Calculated properties

Cd2Zn3S2Se3 (space group R3m), -2% biaxial strain in the (11-20) plane; PET-OMAD-S (machine-learned potential); cell volume per atom 22.8 A^3/atom